Computed values

Calculations on kesterite-type copper zinc germanium sulfide with HSE06 yield a birefringence at 248 nm on HSE06's bands of 0.046 and a refractive index at 248 nm on HSE06's bands of 2.89.